compound; space group; case; theory; remark; result
La2SeSTe4; Amm2; sheet, 2 layers; rVV10; -; density of states within about 0.2 eV of the Fermi level 0.190 states/eV per atom
UHg2; P6/mmm; (10-10) surface, 8.8 Å film; DFT-HSE06; -; "density of states within about 0.2 eV of the Fermi level 0.532 states/eV per atom; spin polarisation near the Fermi level -1.52 %; largest spin moment on one atom 2.784 μB"
TaMo; -; (001) thin film, ~11 Å slab cut parallel to {110} of the cubic parent structure, with W occupying the outermost Ta sites; DFT-PBEsol; -; density of states within about 0.2 eV of the Fermi level 0.629 states/eV per atom
Zr2NbTe6; C2/m; -; HSE06+D3(BJ); -; density of states within about 0.2 eV of the Fermi level 0.389 states/eV per atom
PtTe2; C2/m; two-dimensional (2D) nanosheet, layer count 2; rVV10; -; density of states within about 0.2 eV of the Fermi level 0.299 states/eV per atom
Zr3Se4(001); C2/m; 11.8 Å thin film; DFT (LDA); -; density of states within about 0.2 eV of the Fermi level 0.371 states/eV per atom
PdNi5; P-6m2; (11-20) surface, 3.8 Å film; vdW-DF-C09; -; "density of states within about 0.2 eV of the Fermi level 1.629 states/eV per atom; spin polarisation near the Fermi level -76.10 %; largest spin moment on one atom 0.862 μB"
Ti2InN MAX phase; -; -; HISS; -; density of states within about 0.2 eV of the Fermi level 0.388 states/eV per atom
MoCo3Al2(110); P4/mmm; 7.7 Å thin film; DFT-r2SCAN; -; density of states within about 0.2 eV of the Fermi level 0.777 states/eV per atom
Hf5Fe4Pd(101); P4/mmm; 9.1 Å thin film; HSE12s; -; "density of states within about 0.2 eV of the Fermi level 0.502 states/eV per atom; largest spin moment on one atom 3.045 μB"
AgCu8(0001); R-3; 18.8 Å thin film; r2SCAN+SOC; -; density of states within about 0.2 eV of the Fermi level 0.303 states/eV per atom
Sr3InAlSi2; Imm2; -; r2SCAN+SOC; -; density of states within about 0.2 eV of the Fermi level 0.266 states/eV per atom
BaSc2S3(11-20); P-3m1; 7.6 Å thin film; DFT-PBEsol; -; density of states within about 0.2 eV of the Fermi level 0.526 states/eV per atom
Mg3Y3Rh2Zn(10-10); P-62m; 19.2 Å thin film; WC; -; density of states within about 0.2 eV of the Fermi level 0.692 states/eV per atom
CuAu5Sn4(110); I4; 5.9 Å thin film; DFT-r2SCAN; doubtful; density of states within about 0.2 eV of the Fermi level 0.362 states/eV per atom
PuBr3; Cmcm; two-dimensional (2D) nanosheet, layer count 2; rVV10+SOC; doubtful; density of states within about 0.2 eV of the Fermi level 1.557 states/eV per atom